Calculated properties

Q: What does LAK on r2SCAN geometries give for an O atom (bonded to 1 In, 1 Ga and 2 Zn; 3.89 Å from the defect) at an O vacancy (charge +2; the missing O was bonded to 3 In and 1 Zn; nearest metals In at 2.2 Å, In at 2.4 Å, In at 2.8 Å, In at 3.3 Å and Zn at 3.5 Å) in InGaZnO4 (amorphous, low density, 5.53 g/cm³) (remark: such values missed their lab check; a learned potential made the glass; includes a lasting rearrangement of the glass)?
A: The nuclear quadrupole coupling constant C_Q of ¹⁷O is 3.88 MHz.

Task: estimate the LAK on r2SCAN geometries result for an O atom (bonded to 3 Ga; 2.87 Å from the defect) at an O vacancy holding two H (charge 0; as two H on metals; the missing O was bonded to 1 Ga and 3 Zn; nearest metals Ga at 1.9 Å, Zn at 2.0 Å, Zn at 2.0 Å, Zn at 2.3 Å and Ga at 3.4 Å) in amorphous In-Ga-Zn-O (In:Ga:Zn = 1:3:6) (remark: such values missed their lab check; a learned potential made the glass).
Answer: nuclear quadrupole coupling constant C_Q of ¹⁷O 5.70 MHz

Q: What does HSE06 on r2SCAN geometries give for an O atom (bonded to 1 In, 2 Ga and 1 Zn at 1.84 to 2.25 Å) in amorphous In-Ga-Zn-O (In:Ga:Zn = 2:3:1) (defect-free, quenched sample 2) (remark: such values missed their lab check; a learned potential made the glass)?
A: The nuclear quadrupole coupling constant C_Q of ¹⁷O is 3.08 MHz.

Q: What does LAK on r2SCAN geometries give for an O atom (bonded to 1 In and 2 Ga; 2.75 Å from the defect) at an O vacancy (charge 0; the missing O was bonded to 2 In and 2 Ga; nearest metals Ga at 1.5 Å, In at 1.9 Å, In at 2.3 Å, Ga at 2.5 Å and Ga at 3.4 Å) in amorphous In-Ga oxide (In:Ga = 1:2) (remark: such values missed their lab check; a learned potential made the glass)?
A: The nuclear quadrupole coupling constant C_Q of ¹⁷O is 5.27 MHz.

Task: estimate the r2SCAN meta-GGA result for an O atom (bonded to 3 In and 1 Zn; 2.56 Å from the defect) at an O vacancy holding one H (charge -1; as H on metal; the missing O was bonded to 3 In; nearest metals In at 2.1 Å, In at 2.1 Å, In at 3.1 Å, In at 3.6 Å and Ga at 3.7 Å) in amorphous In-Ga-Zn-O (In:Ga:Zn = 10:1:1) (remark: such values missed their lab check; a learned potential made the glass; it may ionize in a larger cell; metals trap two of the electrons, and in HSE06 such forms are almost never as stable as charge +1; includes a lasting rearrangement of the glass).
Answer: nuclear quadrupole coupling constant C_Q of ¹⁷O -0.74 MHz and η_Q 0.47

Task: estimate the r2SCAN meta-GGA result for an O atom (bonded to 3 In; 2.58 Å from the defect) at interstitial H (charge -1; as H on metal; nearest metals In at 1.8 Å, In at 2.0 Å, In at 2.4 Å, In at 3.2 Å and In at 3.6 Å) in amorphous In-Ga-Zn oxide (In:Ga:Zn = 4:1:1) (remark: such values missed their lab check; a learned potential made the glass; the structure isn't a minimum in HSE06; usually not the lowest form at this charge; includes a lasting rearrangement of the glass; the sign means little, as η is near 1).
Answer: nuclear quadrupole coupling constant C_Q of ¹⁷O 4.63 MHz and η_Q 0.98

Task: estimate the r2SCAN with semicore states result for an O atom (bonded to 3 In and 1 Ga at 1.82 to 2.35 Å) in amorphous In-Ga-Zn-O (In:Ga:Zn = 4:2:3) (defect-free, quenched sample 1) (remark: such values missed their lab check; a learned potential made the glass).
Answer: nuclear quadrupole coupling constant C_Q of ¹⁷O -2.70 MHz

Q: What does HSE06 on r2SCAN geometries give for an O atom (bonded to 2 In and 2 Zn; 3.02 Å from the defect) at an O vacancy holding one H (charge +1; as H on metal; the missing O was bonded to 2 In and 2 Zn; nearest metals In at 1.9 Å, Zn at 1.9 Å, In at 2.4 Å, Zn at 2.4 Å and Zn at 3.7 Å) in amorphous In-Ga-Zn-O (In:Ga:Zn = 2:1:3) (remark: such values missed their lab check; a learned potential made the glass)?
A: The nuclear quadrupole coupling constant C_Q of ¹⁷O is -2.70 MHz.

Task: estimate the HSE06 on r2SCAN geometries result for an O atom (bonded to 1 In and 3 Zn; 3.43 Å from the defect) at an O vacancy (charge +2; the missing O was bonded to 2 Ga and 1 Zn; nearest metals Zn at 2.2 Å, Ga at 2.3 Å, Ga at 2.3 Å, Ga at 3.0 Å and Ga at 3.2 Å) in amorphous In-Ga-Zn-O (In:Ga:Zn = 1:2:1) (remark: such values missed their lab check; a learned potential made the glass).
Answer: nuclear quadrupole coupling constant C_Q of ¹⁷O 1.58 MHz

Q: What does r2SCAN meta-GGA give for an O atom (bonded to 1 In, 1 Ga and 2 Zn at 1.94 to 2.15 Å) in amorphous In-Ga-Zn-O (In:Ga:Zn = 3:1:1) (defect-free, quenched sample 1) (remark: such values missed their lab check; a learned potential made the glass)?
A: The nuclear quadrupole coupling constant C_Q of ¹⁷O is -3.01 MHz and the η_Q is 0.67.

Q: What does r2SCAN meta-GGA give for an O atom (bonded to 1 In and 3 Ga; 3.73 Å from the defect) at interstitial H (charge -1; as a hydroxyl; nearest metals Ga at 2.4 Å, Ga at 2.5 Å, Ga at 2.5 Å, Ga at 2.8 Å and In at 2.9 Å) in amorphous In-Ga oxide (In:Ga = 1:1) (remark: such values missed their lab check; a learned potential made the glass; it may ionize in a larger cell; metals trap two of the electrons, and in HSE06 such forms are almost never as stable as charge +1; includes a lasting rearrangement of the glass; the sign means little, as η is near 1)?
A: The nuclear quadrupole coupling constant C_Q of ¹⁷O is 2.71 MHz and the η_Q is 0.97.

Task: estimate the r2SCAN meta-GGA result for an O atom (bonded to 3 Ga; 3.30 Å from the defect) at an O vacancy holding two H (charge +2; as one H on metal and a hydroxyl; the missing O was bonded to 4 Ga; nearest metals Ga at 1.8 Å, Ga at 2.1 Å, Ga at 2.2 Å, Ga at 2.4 Å and Ga at 3.3 Å) in amorphous Ga2O3 (remark: such values missed their lab check; a learned potential made the glass).
Answer: nuclear quadrupole coupling constant C_Q of ¹⁷O 5.57 MHz and η_Q 0.31

Q: What does LAK on r2SCAN geometries give for an O atom (bonded to 1 In and 3 Zn; 2.78 Å from the defect) at interstitial H (charge -1; as H on metal; nearest metals Zn at 1.6 Å, Zn at 1.7 Å, In at 2.7 Å, Zn at 2.7 Å and In at 2.8 Å) in amorphous In-Zn mixed oxide with a molar In-to-Zn ratio of 1:3 (remark: such values missed their lab check; a learned potential made the glass; usually not the lowest form at this charge)?
A: The nuclear quadrupole coupling constant C_Q of ¹⁷O is -3.18 MHz.

Q: What does HSE06 on r2SCAN geometries give for an O atom (bonded to 3 In; 3.43 Å from the defect) at interstitial H (charge -1; as a hydroxyl; nearest metals In at 2.7 Å, In at 2.7 Å, In at 2.9 Å, In at 3.1 Å and Zn at 3.1 Å) in amorphous In-Zn mixed oxide with a molar In-to-Zn ratio of 1:1 (remark: such values missed their lab check; a learned potential made the glass; it may ionize in a larger cell; metals trap two of the electrons, and in HSE06 such forms are almost never as stable as charge +1; includes a lasting rearrangement of the glass)?
A: The nuclear quadrupole coupling constant C_Q of ¹⁷O is 5.60 MHz.

Q: What does LAK on r2SCAN geometries give for an O atom (bonded to 2 In and 2 Zn; 3.36 Å from the defect) at an O vacancy (charge +2; the missing O was bonded to 2 In and 2 Zn; nearest metals Zn at 2.3 Å, In at 2.6 Å, Zn at 2.8 Å, In at 2.8 Å and Ga at 3.1 Å) in amorphous In-Ga-Zn-O (In:Ga:Zn = 5:1:3) (remark: such values missed their lab check; a learned potential made the glass; includes a lasting rearrangement of the glass)?
A: The nuclear quadrupole coupling constant C_Q of ¹⁷O is 2.56 MHz.

Task: estimate the LAK on r2SCAN geometries result for an O atom (bonded to 1 In and 2 Ga; 2.04 Å from the defect) at interstitial H (charge -1; as a hydroxyl; nearest metals Ga at 2.5 Å, In at 2.7 Å, Ga at 3.2 Å, In at 3.2 Å and Ga at 3.5 Å) in amorphous In-Ga-Zn-O (In:Ga:Zn = 2:2:1) (remark: such values missed their lab check; a learned potential made the glass; it may ionize in a larger cell; metals trap two of the electrons, and in HSE06 such forms are almost never as stable as charge +1; includes a lasting rearrangement of the glass).
Answer: nuclear quadrupole coupling constant C_Q of ¹⁷O 3.25 MHz